At the rVV10 level, CF4 (C2/c) shows a CBM effective mass of 0.67 m_e. According to PBEsol, cubic calcium fluoride (biaxially strained by +3% in the (110) plane, cell otherwise fixed) has a CBM effective mass of 0.55 m_e. According to r2SCAN+D3(BJ), C₂H₁₂N₁₂O₄ (C2/c, monoclinic) (external pressure of 1 GPa) has a CBM effective mass of 7.28 m_e. When unstrained TiO2 (anatase, I41/amd) is measured, the electron mass is 1 m_e (smallest effective mass, slightly oxygen-deficient). According to PBEsol, baddeleyite-type titanium dioxide (P2₁/c, monoclinic) (uniaxially strained by +2% along [010]) has a CBM effective mass of 1.51 m_e. At the PBEsol level, Hf1 N1 O2 Sc1 (I2₁2₁2₁, orthorhombic) shows a CBM effective mass of 0.60 m_e. According to WC, Al2 N4 Sn1 Zn1 (Cm, monoclinic) has a CBM effective mass of 0.20 m_e. At the rev-vdW-DF2 level, C1 I1 P1 (Pmmn, orthorhombic) shows a CBM effective mass of 0.67 m_e. Experiment gives unstrained BaTiO3 (phase not stated) an electron mass of 10 m_e (smallest effective mass, slightly oxygen-deficient). At the HSE06 level, BaTiO3 (Amm2) (+1.8% shear strain between [001] and [010]) shows a CBM effective mass of 0.79 m_e.